{"compound": "silicon disulfide", "space_group": "R3", "experiment": "SiS2 (Ibam): cohesive energy = 4.21 eV per atom (heats of formation); SiS2 (orthorhombic, Ibam): density = 2.04 g/cm³", "method": "r²SCAN", "density [g/cm³]": 2.07, "energy above competing phases [meV/atom]": 37, "cohesive energy [eV/atom]": 4.25}
{"compound": "AgIO4", "space_group": "I41/a", "method": "r2SCAN+D4", "field gradient Vzz at I [10²¹ V/m²]": 0.41, "asymmetry η of the gradient at I": 0.00, "frequency of ¹²⁷I's highest NQR line [MHz]": 2.10}
{"compound": "CaNi₂P₂", "space_group": "I4/mmm", "method": "r²SCAN", "phonon-limited resistivity at 300 K along the best direction [μΩ cm]": 9.62}
{"compound": "Rh3In2S2", "space_group": "R-3m", "method": "phonons alone in r2SCAN, at 300 K", "mean free path of electrons at 300 K in r2SCAN [nm]": 3.8}